DFT results

- bare Ru(0001), band of the antisymmetric deformation of CH3 bonded to N (mixed with the umbrella of CH3 bonded to N; the higher in wavenumber of 2 such; 2 modes per cell) at the reacting site before the step NMe2* + H* → HNMe2 (earlier: HNMe2 dissociates at a bond to H), 1.0 nm² cell: r²SCAN+rVV10 (remark: not checked against measurements) infrared intensity (per cell, field normal to the surface) 1.4 km/mol
- Si(111), with one H on each top Si atom, band of the N-C stretch of CH3 bonded to N (mixed with the C-C stretch of CH3 bonded to C; 3 modes per cell) at the reacting site after the step Si-H* + Hf(NEtMe)4 → Si-Hf(NEtMe)3* + HNEtMe, 1.2 nm² cell: DFT-PBEsol (remark: not checked against measurements; the product may have lower forms) infrared intensity (per cell, field normal to the surface) 9.4 km/mol
- β-Si3N4(0001) with surface densities of 6.0 nm⁻² for NH2 and 6.0 nm⁻² for NH, band of the rock of NH2 bonded to Si (5 modes per cell) at the reacting site before the step N-H* + Hf(NMe2)4 → N-Hf(NMe2)3* + HNMe2, supercell cross-section 1.5 nm²: DFT-PBEsol (remark: not checked against measurements) infrared intensity (per cell, field normal to the surface) 2.8 km/mol
- hydroxylated α-Al2O3(0001) surface with 15.3 bridging OH groups per nm², band of the symmetric Mo-F stretch of F bonded to Mo (mixed with the Al-O stretch of OH bonded to two Al; bend of OH bonded to two Al; one mode per cell) at the reacting site after the step O-H* + MoF6 → O-MoF5* + HF, supercell cross-section 1.4 nm²: r²SCAN+rVV10 (remark: not checked against measurements; the product may have lower forms) infrared intensity (per cell, field normal to the surface) 21 km/mol
- amorphous SiO2 with 4.1 OH/nm², band of the symmetric Si-C stretch of CH3 bonded to Si (mixed with the motion of the slab's own bonds; one mode per cell) at the reacting site after the step O-H* + SiMe3(OEt) → O-SiMe3* + EtOH, supercell cross-section 1.5 nm²: rev-vdW-DF2 (remark: not checked against measurements; one small patch, and a learned potential made the glass; the product may have lower forms; less sure, as it couples to atoms that were held) infrared intensity (per cell, field normal to the surface) 5.8 km/mol
- hydroxylated monoclinic HfO2(-111), with 2.3 terminal OH and 2.3 bridging OH per nm², band of the O-H stretch of hydrogen-bonded OH bonded to two Hf (one mode per cell) at the reacting site before the step O-H* + SiMe3Cl → O-SiMe3* + HCl, 1.3 nm² cell: r²SCAN+rVV10 (remark: not checked against measurements) infrared intensity (per cell, field normal to the surface) 38 km/mol
- AlN(10-10) with 1 ML NH2 atop surface Al and 1 ML H atop surface N (one per site), band of the bend of NH bonded to Al and Hf (the higher in wavenumber of 2 such; one mode per cell) at the reacting site after the step N-H* + Hf(NEtMe)4 → N-Hf(NEtMe)3* + HNEtMe, supercell cross-section 0.9 nm²: DFT-PBEsol (remark: not checked against measurements; the product may have lower forms) infrared intensity (per cell, field normal to the surface) 65 km/mol
- Ge(100)-(2×1)-H phase with all dimers doubly occupied as H–Ge–Ge–H, band of the Ge-H stretch of GeH bonded to three Ge (8 modes per cell), supercell cross-section 1.3 nm²: DFT-PBEsol (remark: not checked against measurements; rough, from few k-points) infrared intensity (per cell, summed over both in-plane directions) 300 km/mol